Simulation summary

single Na atom on freestanding 1T-SnS₂ monolayer with two S vacancies at nearest sites on opposite faces by r²SCAN+rVV10 (remark: this method missed its lab check; a site away from the opening is lower) -> Eb at the lowest-energy site, relative to the free atom (positive = bound) 2.33 eV, energy relative to bulk Na at its deepest site -1.19 eV, ΔE at the most stable site, relative to an adatom on the defect-free sheet 0.04 eV
one tungsten atom on an unsupported, defect-free monolayer of 1H-WS₂ by HSE06+rVV10 on r²SCAN+rVV10 geometries (remark: the same calculation in r2SCAN+rVV10 missed its lab check; a lower state that displaces an atom of the sheet isn't counted) -> Eb at the lowest-energy site, relative to the free atom (positive = bound) 1.69 eV
one Cr atom on free-standing monolayer 1H-MoS2 with three empty S columns about one ring by RPBE on r²SCAN+rVV10 geometries (remark: the same calculation in r2SCAN+rVV10 missed its lab check) -> Eb at the lowest-energy site, relative to the free atom (positive = bound) 2.93 eV, energy of the transition state for crossing the sheet, with the free atom as zero -1.64 eV, ΔE at the most stable site, relative to an adatom on the defect-free sheet -2.10 eV, energy of the penetration transition state referenced to the adatom on the pristine sheet -0.81 eV
Cu (Fm-3m), Mn_Cu + N_i defect complex, 108-site supercell, pair separation 4.05 Å, 1 common host neighbor, N coordinated by 6 Cu by PBEsol on rescaled r²SCAN geometries (remark: not checked against measurements) -> pair binding energy (positive when binding is favorable) 0.014 eV
Ru (P6₃/mmc), pair of C atoms occupying interstitial sites, supercell of 96 sites, pair distance 3.51 Å, 1 shared host neighbour, each C with 6 neighbouring Ru by RPBE on rescaled r²SCAN geometries (remark: not checked against measurements; may not be converged with the cell's size) -> pair binding energy (positive when binding is favorable) -0.054 eV
single W atom on freestanding 1H-WSe₂ monolayer with two adjacent Se vacancies in the top Se layer by RPBE on r²SCAN+rVV10 geometries (remark: the same calculation in r2SCAN+rVV10 missed its lab check) -> Eb at the lowest-energy site, relative to the free atom (positive = bound) 4.96 eV, energy of the transition state for crossing the sheet, with the free atom as zero -3.06 eV, ΔE at the most stable site, relative to an adatom on the defect-free sheet -4.38 eV, energy of the penetration transition state referenced to the adatom on the pristine sheet -2.48 eV
one Ru atom on free-standing pristine monolayer h-BN by HSE06+rVV10 on r²SCAN+rVV10 geometries (remark: the same calculation in r2SCAN+rVV10 missed its lab check) -> Eb at the lowest-energy site, relative to the free atom (positive = bound) 0.80 eV
Sb adatom on a free-standing GaS monolayer containing a single top-layer S vacancy by r²SCAN+rVV10 (remark: this method missed its lab check; may not be converged) -> Eb at the lowest-energy site, relative to the free atom (positive = bound) 2.87 eV, energy of the transition state for crossing the sheet, with the free atom as zero 1.16 eV, energy relative to bulk Sb at its deepest site -0.08 eV, saddle-point energy for Sb permeation through the sheet, relative to bulk Sb 3.95 eV, ΔE at the most stable site, relative to an adatom on the defect-free sheet -2.70 eV, energy of the penetration transition state referenced to the adatom on the pristine sheet 1.34 eV
one Zr atom on unsupported perfect graphene by r²SCAN+rVV10 (remark: this method missed its lab check) -> Eb at the lowest-energy site, relative to the free atom (positive = bound) 1.86 eV, energy of the transition state for crossing the sheet, with the free atom as zero 5.33 eV, energy relative to bulk Zr at its deepest site 4.09 eV, saddle-point energy for Zr permeation through the sheet, relative to bulk Zr 11.29 eV
one Pd atom on free-standing monolayer 1H-TaS2 with two S vacancies, one in each face and as close as they can be by rev-vdW-DF2 (remark: the same calculation in r2SCAN+rVV10 missed its lab check) -> Eb at the lowest-energy site, relative to the free atom (positive = bound) 4.78 eV, energy of the transition state for crossing the sheet, with the free atom as zero -3.53 eV, energy relative to bulk Pd at its deepest site -0.76 eV, saddle-point energy for Pd permeation through the sheet, relative to bulk Pd 0.49 eV, ΔE at the most stable site, relative to an adatom on the defect-free sheet -1.65 eV, energy of the penetration transition state referenced to the adatom on the pristine sheet -0.40 eV
single Ti atom on freestanding pristine monolayer 1T-PtS₂ by RPBE on r²SCAN+rVV10 geometries (remark: the same calculation in r2SCAN+rVV10 missed its lab check) -> Eb at the lowest-energy site, relative to the free atom (positive = bound) 5.87 eV
one Co atom on free-standing graphene with a single C vacancy, at 6% biaxial tension by r²SCAN+rVV10 (remark: this method missed its lab check) -> Eb at the lowest-energy site, relative to the free atom (positive = bound) 7.81 eV, energy of the transition state for crossing the sheet, with the free atom as zero -6.60 eV, energy relative to bulk Co at its deepest site -2.92 eV, saddle-point energy for Co permeation through the sheet, relative to bulk Co -1.71 eV, ΔE at the most stable site, relative to an adatom on the defect-free sheet -6.40 eV, energy of the penetration transition state referenced to the adatom on the pristine sheet -5.18 eV